Formula & Space group & Functional & Remark & Hole effective mass m$_h$* harmonically averaged over directions [mₑ] \\
\hline
SrPb$_2$MgNb$_2$O$_9$ & P$\bar{3}$m1 & PW91 & doubtful & 1.651 \\